Al3NAs2 [I-4m2]; PET-OMat-S (machine-learned potential); mean atomic volume: 18.2 Å³ per atom